{"compound": "L10 PtZn", "space_group": "P4/mmm", "system": "(110) surface, 6.1 Å film", "method": "revPBE", "remark": "doubtful: it includes the strain energy of another functional's geometry", "specific surface energy [J/m²]": 1.46}
{"compound": "monoclinic WMoSSe3", "space_group": "Cm", "system": "sheet, 1 layer", "method": "DFT (PBE)", "remark": "doubtful", "effective mass of electrons [mₑ]": 0.51}